First-principles data

At the HSE06 level, the (010) surface of Ca4AgCuN2 (space group Amm2) (8.8 Å film) (remark: doubtful: it includes the strain energy of another functional's geometry) shows a surface energy of 1.10 J/m2.
According to PBEsol, ZrPdAs$_{2}$(100) surface (space group P4/nmm) (7.7 Å thin film) has a surface energy of 1.43 J/m2.
At the SevenNet-0 (machine-learned potential) level, Y$_{2}$OS$_{2}$(001) surface (space group P2$_{1}$/c) (10.1 Å thin film) shows a surface energy of 0.75 J/m2.
At the PET-MAD-S 1.6 (machine-learned potential) level, Mo$_{6}$Ta$_{2}$Ti(10$\bar{1}$0) surface (space group P$\bar{3}$1m) (13.3 Å thin film) shows a surface energy of 2.92 J/m2.
According to r2SCAN, AlPt$_{2}$Sc$_{3}$(100) surface (space group Immm) (3.5 Å thin film) has a surface energy of 1.42 J/m2.
At the r2SCAN level, ordered K$_{2.5}$Li$_{0.5}$Sb(10$\bar{1}$0) surface (space group R$\bar{3}$m) (8.6 Å thin film) shows a surface energy of 0.37 J/m2.
According to AM05, RhZnYGe$_{2}$(100) surface (space group I$\bar{4}$m2) (6.0 Å thin film) (remark: doubtful: it includes the strain energy of another functional's geometry) has a surface energy of 1.62 J/m2.
According to r2SCAN, the (11-20) surface of SrRhZnIn (space group R3m) (4.4 Å film) has a surface energy of 0.82 J/m2.
According to PBEsol, Pd$_{8}$Mg(110) surface (space group I4/mmm) (11.7 Å thin film) has a surface energy of 1.86 J/m2.
According to HSE06, CuAu$_{3}$Mg$_{4}$(11$\bar{2}$0) surface (space group R$\bar{3}$m) (9.1 Å thin film) (remark: doubtful: it includes the strain energy of another functional's geometry) has a surface energy of 0.92 J/m2.
At the PBEsol level, In$_{2}$Sc$_{2}$S(11$\bar{2}$0) surface (space group R$\bar{3}$m) (3.5 Å thin film) shows a surface energy of 0.96 J/m2.
At the r2SCAN level, the (100) surface of Zr3B4 (space group Immm) (8.0 Å film) shows a surface energy of 2.88 J/m2.
According to vdW-DF3-opt1, SnOsNbLi(110) surface (space group F$\bar{4}$3m) (6.7 Å thin film) (remark: doubtful: it includes the strain energy of another functional's geometry) has a surface energy of 2.13 J/m2.
According to PBEsol, Y$_{3}$AsS$_{2}$(10$\bar{1}$0) surface (space group P$\bar{3}$m1) (6.8 Å thin film) has a surface energy of 1.37 J/m2.
According to WC, SnSc$_{5}$Te$_{5}$(010) surface (space group C2/m) (8.7 Å thin film) (remark: doubtful: it includes the strain energy of another functional's geometry) has a surface energy of 0.53 J/m2.
At the PET-OMAD-S (machine-learned potential) level, VTi$_{2}$WC$_{4}$(11$\bar{2}$0) surface (space group R3m) (6.0 Å thin film) shows a surface energy of 3.37 J/m2.
At the PET-OMat-S (machine-learned potential) level, Sn$_{3}$Pd$_{2}$IrLa$_{3}$(10$\bar{1}$0) surface (space group P$\bar{6}$2m) (6.5 Å thin film) shows a surface energy of 0.85 J/m2.
According to r²SCAN+SOC, silver aluminium telluride(110) surface (space group Pmn2$_{1}$) (7.9 Å thin film) (remark: doubtful: it includes the strain energy of another functional's geometry) has a surface energy of 0.24 J/m2.
At the BEEF-vdW level, the (10-10) surface of TiNi3Zn2 (space group P-3m1) (3.5 Å film) (remark: doubtful: it includes the strain energy of another functional's geometry) shows a surface energy of 1.76 J/m2.
At the optPBE-vdW level, the (11-20) surface of RbZnP (space group P63/mmc) (8.1 Å film) (remark: doubtful: it includes the strain energy of another functional's geometry) shows a surface energy of 0.49 J/m2.
At the vdW-DF3-opt2 level, HfCu$_{2}$S$_{2}$Se(001) surface (space group C2/m) (13.3 Å thin film) (remark: doubtful: it includes the strain energy of another functional's geometry) shows a surface energy of 0.53 J/m2.
According to r2SCAN, the (110) surface of Sc5Ru4In (space group P4/mmm) (9.1 Å film) has a surface energy of 1.85 J/m2.
According to PET-OMat-S (machine-learned potential), TlNa$_{2}$As(010) surface (space group P2$_{1}$/m) (6.8 Å thin film) has a surface energy of 0.33 J/m2.
According to vdW-DF-C09, NiCo$_{4}$(110) surface (space group I4/m) (11.6 Å thin film) (remark: doubtful: it includes the strain energy of another functional's geometry) has a surface energy of 3.65 J/m2.
At the PBEsol level, PdSmKO$_{3}$(100) surface (space group C2/m) (6.3 Å thin film) shows a surface energy of 0.58 J/m2.
At the HSE06 level, GaAg$_{2}$PdY$_{4}$(10$\bar{1}$0) surface (space group R$\bar{3}$m) (4.3 Å thin film) (remark: doubtful: it includes the strain energy of another functional's geometry) shows a surface energy of 1.16 J/m2.
At the r2SCAN level, PdPt$_{2}$B(100) surface (space group Cmcm) (5.1 Å thin film) shows a surface energy of 1.69 J/m2.
At the SevenNet-0 (machine-learned potential) level, the (010) surface of CuCd2GaS4 (space group Cm) (3.9 Å film) shows a surface energy of 0.21 J/m2.
According to PET-OMat-S (machine-learned potential), Cu$_{3}$YP$_{2}$(11$\bar{2}$0) surface (space group P$\bar{3}$m1) (7.9 Å thin film) has a surface energy of 0.86 J/m2.
According to MACE-MPA-0 (machine-learned potential), PdTiSi(001) surface (space group Pnma) (14.7 Å thin film) has a surface energy of 2.05 J/m2.
According to r2SCAN, α-Bi$_{2}$Rh(001) surface (6.2 Å thin film) has a surface energy of 0.31 J/m2.
At the PET-MAD-S 1.6 (machine-learned potential) level, the (100) surface of lithium hexafluoroplatinate(IV) (space group P4$_{2}$/mnm) (9.3 Å thin film) shows a surface energy of 1.33 J/m2.